## Zr6FeAl2 in P-62m, neutral Fe-on-Zr antisite (13-fold site), 27-atom cell
GGA-PBEsol results
density of states within about 0.4 eV of the Fermi level: 1.076 states/eV per atom
spin polarisation near the Fermi level: -4.53 %
net spin moment of the cell: 2.51 μB
largest spin moment on one atom: 2.566 μB

## Ga4AgIr3La2 in P-4m2, Ir_i⁰ defect, 30-atom simulation cell
r2SCAN+SOC results
density of states within about 0.4 eV of the Fermi level: 0.546 states/eV per atom

## Bi2Au3Mg8 in Cmmm
WC results
density of states within about 0.4 eV of the Fermi level: 0.266 states/eV per atom

## ZnCu4Ca2Si3 in P-4m2, Zn_Cu⁰ defect (site 2 of 3), 30-atom simulation cell
DFT-LDA results
density of states within about 0.4 eV of the Fermi level: 0.384 states/eV per atom

## Ge9S9AsSe8, freestanding sheet, far configuration
GGA-PBEsol results
density of states within about 0.4 eV of the Fermi level: 0.062 states/eV per atom

## 4Hb-TaSe2, Lu_Ta defect (site 2 of 2), substitution level 1/12
rVV10 results
density of states within about 0.4 eV of the Fermi level: 0.552 states/eV per atom

## Pd3S4 in Fd-3m, S_Pd⁰ defect (6-fold site), 56-atom simulation cell
HSE results
density of states within about 0.4 eV of the Fermi level: 0.257 states/eV per atom

## MnYC2 in P63/mmc, Ge_C defect, substitution level 1/16
r²SCAN results
density of states within about 0.4 eV of the Fermi level: 0.352 states/eV per atom
spin polarisation near the Fermi level: 14.50 %
net spin moment of the cell: 19.74 μB
largest spin moment on one atom: 2.955 μB

## In3PdPt12 in P4/mmm, V_In⁰ defect (site 2 of 2), 32-atom simulation cell
r²SCAN results
density of states within about 0.4 eV of the Fermi level: 0.843 states/eV per atom

## GaCo2Fe in Fm-3m, Al_Fe defect, substitution level 1/8
GGA-PBEsol results
density of states within about 0.4 eV of the Fermi level: 0.472 states/eV per atom
spin polarisation near the Fermi level: 1.68 %
net spin moment of the cell: 35.18 μB
largest spin moment on one atom: 2.773 μB

## Pt3Pd3Zn in P63/m, neutral O interstitial, 28-atom cell
HISS results
density of states within about 0.4 eV of the Fermi level: 0.716 states/eV per atom

## InZr2N in P63/mmc, Bi_In defect, substitution level 1/8
HSE results
density of states within about 0.4 eV of the Fermi level: 0.337 states/eV per atom

## Ta2NbWS8 in Pmm2, Br substituting for S (site 4 of 4), 1 in 32
DFT-LDA results
density of states within about 0.4 eV of the Fermi level: 0.505 states/eV per atom

## Ba4GeP in P4/mmm, V_P⁰ defect, 24-atom simulation cell
r²SCAN results
remark: doubtful: the average over energy may be far from the value at the Fermi level itself, and can even change the other way
density of states within about 0.4 eV of the Fermi level: 0.635 states/eV per atom

## AuKRbBr4 in Pmmm
rSCAN results
density of states within about 0.4 eV of the Fermi level: 0.311 states/eV per atom

## BaCaMg in I4mm, neutral Mg vacancy, 27-atom cell
GGA-PBEsol results
density of states within about 0.4 eV of the Fermi level: 1.155 states/eV per atom